Formula & Symmetry & System & Theory & IP [eV] \\
\hline
(010) ZnSiO$_3$ surface & Pnc2 & 10.8 Å film & r²SCAN+D3(BJ)-ATM & 7.03 \\